Simulation summary

Within r2SCAN, tetragonal Ti₂MoGe (space group P4/mmm, tetragonal) is found to have a formation energy of -0.47 eV/atom.
Within r²SCAN shifted to the HSE06 gap, orthorhombic AgMnSnS₄ (space group Imma, orthorhombic) is found to have a refractive index at long wavelengths of 3.33, an electronic permittivity of 11.1, a refractive index at 589 nm of 2.78, a birefringence at long wavelengths of 0.192, a birefringence at 589 nm of 0.607 and an onset of direct absorption at 1 per μm of 0.86 eV.
Within r2SCAN, hexagonal K₃SmSi₂O₇ (space group P6₃/mcm, hexagonal) is found to have a hole mass (in the ab plane) of 1.7 m_e and a hole mass (along c) of 12 m_e.
monoclinic La₄RhCu (space group P2₁/m, monoclinic) was studied in r2SCAN, where its elastic constant (C44) equals 16.4 GPa, its elastic constant (C55) equals 17.8 GPa, its elastic constant (C66) equals 9.5 GPa, its elastic constant (C15) equals -7.8 GPa, its elastic constant (C25) equals 0.0 GPa and its elastic constant (C35) equals -1.1 GPa.
tetragonal ZrRh₄Zn₂Sn (space group P4/mmm, tetragonal) was studied in r2SCAN, where its states at the Fermi level per eV per atom of its element (Zr 4d) equals 0.16, its states at the Fermi level per eV per atom of its element (Rh 4d) equals 0.20, its states at the Fermi level per eV per atom of its element (Zn 3d) equals 0.004, its states at the Fermi level per eV per atom of its element (Sn 5s) equals 0.034 and its states at the Fermi level per eV per atom of its element (Sn 5p) equals 0.18.
Within r²SCAN+U, monoclinic CuNiO₂ (space group C2/m, monoclinic) is found to have an electron effective mass of 2.90 m_e.
Within r²SCAN+rVV10, monoclinic C₁₇H₁₇BrO₅ (space group P2₁, monoclinic) is found to have an electron mass (along b) of 5.7 m_e, an electron mass (along [10−1]) of 6.3 m_e and an electron mass (at 27° from [101]) of 11 m_e.
Within r2SCAN, monoclinic K₄ThO₄ (space group C2/m, monoclinic) is found to have a formation energy of -2.24 eV/atom.
Within r2SCAN, Sr2CmRuO6 (space group P21/c) is found to have a formation energy of -2.63 eV/atom.
tetragonal CaZrAs (space group I4/mmm, tetragonal) was studied in r2SCAN, where its interband ε2 (0.5 eV) equals 28, its interband ε2 (0.75 eV) equals 23, its interband ε2 (1 eV) equals 17, its interband ε2 (1.25 eV) equals 8.6, its interband ε2 (1.5 eV) equals 7.9 and its interband ε2 (2 eV) equals 6.7.
Within r2SCAN, rhombohedral yttrium oxide fluoride is found to have a field gradient Vzz (F) of 1.09 ×10²¹ V/m² and a field gradient's asymmetry (F) of 0.00.
Within HSE06, monoclinic YCoF₅ (space group C2/c, monoclinic) is found to have a sizes of the largest moments within atomic spheres (Co) of 2.63 μB.
löllingite-type ruthenium diarsenide was studied in r2SCAN, where its mean Bader charge (Ru) equals 0.04 e and its mean Bader charge (As) equals -0.02 e.
Within r2SCAN, orthorhombic VCr₅Mn₆ (space group Cmmm, orthorhombic) is found to have a mean Bader charge (V) of 0.55 e, a mean Bader charge (Cr) of 0.14 e and a mean Bader charge (Mn) of -0.21 e.
Within r2SCAN, trigonal Mg₃NiPd₂ (space group P-3m1, trigonal) is found to have a calculated band gap of 0.00 eV.
C4H10DyN3O12 (space group P-1) was studied in r²SCAN+rVV10, where its mean Bader charge (Dy) equals 2.33 e, its mean Bader charge (C) equals 1.02 e, its mean Bader charge (O) equals -0.93 e, its mean Bader charge (N) equals 0.22 e and its mean Bader charge (H) equals 0.41 e.